Computed values

At the SevenNet-l3i5 (machine-learned potential) level, Ge replacing Sb in BiSbSeTe2 (space group R3m) (1 in every 7 substituted) (remark: doubtful: it includes the strain energy of another functional's geometry) shows an energy of substitution of 0.20 eV. At the DFT (LDA) level, Tl replacing Cd in Y2CdS4 (space group I41/amd) (1 in every 4 substituted) shows an energy of substitution of 0.96 eV. According to DFT-PBEsol, C replacing N (next to 2 Nb and 3 Ta) in ordered Ta0.5Nb0.5N (space group P-6) (1 in every 18 substituted) has an energy of substitution of 1.65 eV. At the DFT-PBEsol level, In replacing Si (site 3 of 9) in ordered Ge0.1Si0.9 (space group Cm) (1 in every 27 substituted) (remark: doubtful) shows an energy of substitution of 1.07 eV. According to MACE-MPA-0 (machine-learned potential), I replacing Se (site 2 of 2) in ordered AlTe0.25Se0.5S0.25 (space group P3m1) (1 in every 8 substituted) (remark: doubtful: it includes the strain energy of another functional's geometry) has an energy of substitution of 0.83 eV. At the DFT-PBEsol level, Ga replacing Si (6-fold site) in ordered Ge1.5Si1.5N4 (space group R-3m) (1 in every 6 substituted) shows an energy of substitution of 3.49 eV. At the DFT-PBEsol level, Zn substituting for Cu (6-fold site) in LuCu5 (space group F-43m) (1 in 20) (remark: doubtful: it includes the strain energy of another functional's geometry) shows an energy of substitution of -0.24 eV. At the PBEsol+D3 level, Pb replacing Ga (site 1 of 3) in ordered In0.25Ga0.75N (space group P3m1) (1 in every 12 substituted) (remark: doubtful: it includes the strain energy of another functional's geometry) shows an energy of substitution of 3.32 eV. At the optB88-vdW level, Cd substituting for Li in LiAgF2 (space group I-42d) (1 in 8) (remark: doubtful: it includes the strain energy of another functional's geometry) shows an energy of substitution of 3.15 eV. At the MACE-MPA-0 (machine-learned potential) level, Br replacing S (next to 3 Re) in SnReS4 (space group P-6m2) (1 in every 16 substituted) (remark: doubtful: it includes the strain energy of another functional's geometry) shows an energy of substitution of 0.32 eV. At the DFT-PBEsol level, Zn substituting for In (11-fold site) in Pd2In3 (space group P-3m1) (1 in 18) (remark: doubtful: it includes the strain energy of another functional's geometry) shows an energy of substitution of 0.30 eV. According to DFT (LDA), Zn replacing Li in LiAlPI (space group R3m) (1 in every 7 substituted) has an energy of substitution of -0.07 eV. At the DFT-PBE level, Cd replacing Zn in NaTl-type LiZn (space group Fd-3m) (1 in every 16 substituted) shows an energy of substitution of -0.01 eV. At the DFT-r2SCAN level, Ga substituting for Mg (7-fold site) in Mg3Sb2 (space group P-3m1) (1 in 27) (remark: doubtful) shows an energy of substitution of 1.27 eV. At the SCAN level, Nb replacing Zr in tetragonal ZrO2 (1 in every 8 substituted) (remark: doubtful: it includes the strain energy of another functional's geometry) shows an energy of substitution of 3.82 eV. According to PET-MAD-S 1.6 (machine-learned potential), La replacing Hf (site 2 of 2) in Hf2ZrTaSe8 (space group P2/m) (1 in every 4 substituted) (remark: doubtful: it includes the strain energy of another functional's geometry) has an energy of substitution of 0.58 eV. According to SevenNet-0 (machine-learned potential), Nb replacing Ti (site 1 of 2) in TiSiC2 (space group P3m1) (1 in every 8 substituted) has an energy of substitution of 0.55 eV. According to SevenNet-l3i5 (machine-learned potential), C replacing N in w-BN (space group P63mc) (1 in every 18 substituted) has an energy of substitution of 3.50 eV. According to MACE-MPA-0 (machine-learned potential), In replacing Pt in SnPtSe4 (space group Imma) (1 in every 4 substituted) has an energy of substitution of -0.08 eV. According to PET-OMat-S (machine-learned potential), Ir replacing Pt (6-fold site) in KPt2Se3 (space group R-3m) (1 in every 8 substituted) has an energy of substitution of 0.66 eV. According to DFT-PBE, Ta replacing Hf in C14 HfAl2 (1 in every 12 substituted) has an energy of substitution of 0.75 eV. According to optB86b-vdW, Ti replacing Zr in ZrTa2C3 (space group P-3m1) (1 in every 4 substituted) (remark: doubtful: it includes the strain energy of another functional's geometry) has an energy of substitution of 0.25 eV. At the MACE-MPA-0 (machine-learned potential) level, Hf replacing Sc in ScNbCo2Sb2 (space group R3m) (1 in every 4 substituted) shows an energy of substitution of 0.41 eV. At the DFT-PBE level, B replacing C (site 1 of 3) in 6H-SiC (space group P63mc) (1 in every 24 substituted) (remark: doubtful: it includes the strain energy of another functional's geometry) shows an energy of substitution of 2.03 eV.